Gd2O2Se [P-3m1]
functional: r²SCAN
mean electron effective mass: 0.90 electron masses

CaAs2O6 [C2/c]
functional: r²SCAN
mean electron effective mass: 0.47 electron masses

Fr3O4At [Imm2]
functional: r2SCAN+rVV10
mean electron effective mass: 1.10 electron masses

Rb2SrCdF6 [Fm-3m]
functional: r²SCAN
mean electron effective mass: 0.53 electron masses